Simulation summary

The (001) surface of K2VBr6 [C2/m] (5.9 Å film) was studied in DFT (PBEsol), where its magnetic moment per atom equals 0.11 μ_B/atom.